DFT-HSE06 run on monoclinic HfO2 (P21/c), pair made of Hf-site Sr and O-site C (remark: the host may rearrange around C_O–Sr_Hf(+1)) finished: total magnetic moment in charge state +1 = 1 Bohr magnetons